First-principles data

Within HSE12, the (1 1 0) surface plane of CoAsO₄ (Imma) (film thickness 10.0 Å) is found to have a calculated energy gap of 4.22 eV.
Within DFT-PBEsol, a Si substitutional on Sb (Si_Sb) (site 1 of 2) in Ba₃Sb₂O (Pbam) (substitution level 1/16) (remark: doubtful) is found to have a total magnetization of the cell of 0.481 μB and a largest atomic spin magnetic moment of 0.112 μB.
Within PET-OMat-S (machine-learned potential), the (101̄0) surface plane of D019 Ti₃In (film thickness 15.2 Å) is found to have a γ_surf of 1.47 J/m2.
H substituting for O (site 3 of 3) in Ta2O5 (Cmmm) (10% H) was studied in DFT-HSE06 (remark: doubtful: the cell isn't fully relaxed), where its calculated largest eigenvalue gap in the neighborhood of the Fermi level equals 3.361 eV, its calculated E_gap (HOMO-LUMO) equals 0.067 eV, its total magnetization of the cell equals 1 μB and its largest atomic spin magnetic moment equals 0.185 μB. In the lab, Ta2O5 (phase not stated) shows a band gap of 4.0 eV (n-type).
The (010) surface of Ag2AuGaF6 (C2/m) (12.8 Å film) was studied in WC, where its calculated smallest direct gap equals 1.579 eV.
The (1 1 0) surface plane of PuSb₂ (plutonium diantimonide) (Cmce) (film thickness 6.5 Å) was studied in PBEsol+SOC, where its γ_surf equals 0.78 J/m2.
Ag₅Cu (Amm2) was studied in DFT-r2SCAN, where its unit-cell edge length a equals 4.660 Å, its unit-cell parameter b equals 2.879 Å, its unit cell dimension c equals 14.69 Å, its D_calc equals 10.16 g cm⁻³, its mean nearest-neighbour (NN) spacing equals 2.786 Å and its average distance from Ag to its 12 nearest neighbors equals 2.860 Å.
Within r2SCAN+D4, H substituting for O (site 2 of 3) in Ca3TeO6 (P21/c) (1 in 24) is found to have a total magnetization of the cell of 1 μB and a largest atomic spin magnetic moment of 0.141 μB.
Within DFT-HSE06, the neutral Sn vacancy (V_Sn) in a sheet of LiSnBr₃ (supercell size: 20 atoms) is found to have a calculated E_gap (HOMO-LUMO) of 1.899 eV.
The neutral Se vacancy (V_Se) in Sn₂Ge₂SeTe₃ (R3m) (32-atom supercell, referenced to the pure elements) was studied in r2SCAN+SOC (remark: doubtful: it includes the strain energy of another functional's geometry), where its formation energy E_f equals 2.57 eV.
Within DFT-PBEsol, a Ca substitutional on Sc (Ca_Sc) in AlB2-type scandium diboride (substitution level 1/8) is found to have a substitution energy of 2.79 eV.
VIr₅ (Cmmm) was studied in DFT-r2SCAN, where its formation enthalpy equals -0.35 eV per atom.
The (1 0 1) surface plane of LaRhAsF (P4/nmm) (film thickness 3.6 Å) was studied in DFT-HSE06 (remark: doubtful: it includes the strain energy of another functional's geometry), where its γ_surf equals 0.83 J/m2.
The (001) surface of WPt2 (Cmcm) (6.8 Å film) was studied in r2SCAN+SOC, where its DOS near EF (about ±0.2 eV) equals 0.501 states/eV per atom.
Within OFR2, a Pt substitutional on Pd (Pt_Pd) (next to 4 Ag and 8 Pd) in HfPd₆Ag (P4/mmm) (substitution level 1/24) is found to have a substitution energy of -0.03 eV.
Within DFT-PBEsol, YNi₂Ge (P6₃/mmc) is found to have an elastic modulus C33 of 98.67 GPa, an elastic modulus C44 of 42.18 GPa, a Poisson's ratio νH in the Hill approximation of 0.290, a longitudinal sound speed in the polycrystalline material of 4.842 km s⁻¹, a speed of sound (shear waves, polycrystal) of 2.635 km s⁻¹ and a Debye temperature (elastic) of 348.8 K.